r2SCAN gives Be2Ta (P6/mmm) (same cell size and shape as Be2Zr) a mean distance to the nearest neighbour of 2.380 Å and a mean distance from the Ta site to its 12 nearest neighbours of 2.737 Å. PBEsol predicts that YScZn4 (C2/m) (same cell size and shape as YScAg4) has a mean distance to the nearest neighbour of 2.818 Å and a mean distance from the Zn site to its 10 nearest neighbours of 2.952 Å. r2SCAN predicts that In2Al2NP3 (Amm2) (-4.5% (001) biaxial strain, out-of-plane dimension fixed) has a mean distance to the nearest neighbour of 2.156 Å, a shortest distance from Al to its first shell of neighbours of 1.899 Å and a longest distance from Al to its first shell of neighbours of 1.899 Å. r2SCAN+rVV10 gives Pb2ZnO2I2 (C2/m) (same cell size and shape as Pb2CdO2I2) a mean distance to the nearest neighbour of 2.386 Å and a mean distance from the Zn site to its 2 nearest neighbours of 1.981 Å.